First-principles data

PBEsol on HSE06 geometries predicts that the Hf-Zr pair (Hf<sub>Al</sub>–Zr<sub>Al</sub>) in alpha-Al<sub>2</sub>O<sub>3</sub> (charge -1, spin 1/2, about C1 symmetry, nucleus: O with 2 Al at 1.74 to 1.84 Å, 1 Hf at 2.07 Å and 1 Zr at 2.14 Å, 2.14 Å from the atom with the most spin) has a ¹⁷O A<sub>iso</sub> of 2.20 MHz, an electron–nuclear dipolar coupling constant T for ¹⁷O (A∥ = A<sub>iso</sub> + 2T) of -3.72 MHz, an eQV_zz/h at the ¹⁷O nucleus of -2.01 MHz and a site spin magnetisation (Voronoi-cell integration) of 0.049 electrons.